Calculated properties

crystal	space group	system	functional	remark	substitution energy [eV]
Ni₄P₄Ta₅	P-1	Al on the Ni site (Al_Ni), substitution level 1/8	PBEsol	-	0.96
Ca₂Ga₄Pd₃Pt	C222	Zn on the Ga site (Zn_Ga) (site 2 of 3), substitution level 1/12	GAM	doubtful: it includes the strain energy of another functional's geometry	0.47